DD-RSH-CAM gives trigonal PtPbZrS6 in P3m1 a theoretical lowest direct bandgap of 1.721 eV.
r2SCAN0 gives monoclinic Al2Ga2Sr2TeS7 in Cm (uniaxial [100] strain of -2.4%) a theoretical lowest direct bandgap of 4.723 eV.
HSE06 hybrid DFT gives trigonal SrSbPO6 in P312 a theoretical lowest direct bandgap of 5.546 eV.
HISS gives Cu6S2Se in I4/mmm a theoretical lowest direct bandgap of 0.716 eV and a hole eff. mass (directional harmonic avg.) of 0.230 m_e.
r2SCAN meta-GGA predicts that rhombohedral Cd3Mg2S2Se3 in R3m (with the lattice vectors of Mg2Zn3S2Se3) has a theoretical lowest direct bandgap of 1.859 eV.
In the lab, unstrained ZnCu2SiS4 (wurtz-stannite, Pmn21) shows a smallest direct gap of 3.48 eV (single crystal, E parallel to c, extrapolated to 0 K, piezoreflectance). HSE06 hybrid DFT gives wurtzite-kesterite ZnCu2SiS4 (+2.4% (100) biaxial strain) a theoretical lowest direct bandgap of 2.874 eV.
HSE06 hybrid DFT predicts that Cs3KAu2AsP in Pm (+2% biaxial strain in the (001) plane) has a theoretical lowest direct bandgap of 1.513 eV.
HSE06 hybrid DFT predicts that rhombohedral Hg3Cd2Se5 in R3m has a theoretical lowest direct bandgap of 0.336 eV.